SevenNet-0+D3(BJ) (machine-learned potential) run on AsCdNTh [R-3m] finished: shear modulus (Hill average) = 32.07 GPa, Young's modulus (Hill average) = 86.26 GPa, elastic constant C11 = 135.0 GPa, elastic constant C12 = 78.68 GPa, elastic constant C13 = 68.38 GPa, elastic constant C33 = 133.6 GPa
rVV10 run on Nb3S8Ti [C2/m] finished: volume = 19.8 Å³/atom
DFT-LDA run on As4OS3 [P1], +1.5% biaxial strain in the (001) plane finished: energy relative to the unstrained cell = 2.462 meV/atom, mean in-plane stress, positive in tension = 1.260 GPa
DFT (r2SCAN) run on Rb2KIrCl6 [I4/m] finished: lowest optical phonon at the zone centre (negative if imaginary) = 19.81 cm⁻¹, mean electronic relative permittivity = 2.828, long-wavelength refractive index (mean over directions) = 1.681
DD-r2SCANH run on HgLi2SeSnTe3 [Cm], +1.6% uniaxial strain along [010] finished: calculated band gap = 1.37 eV
DFT (PBEsol) run on CHf8N [Fm-3m] finished: bulk modulus = 153 GPa
DFT (r2SCAN) run on RhRu2 [P-6m2] finished: lattice constant a = 2.702 Å, lattice constant c = 12.87 Å, density = 12.45 g/cm³, mean distance to the nearest neighbour = 2.636 Å
PET-OMAD-S (machine-learned potential) run on Al4In2P3Sb3 [P3m1], on the lattice of In2Ga4P3Sb3 finished: lowest optical phonon at the zone centre (negative if imaginary) = 30.22 cm⁻¹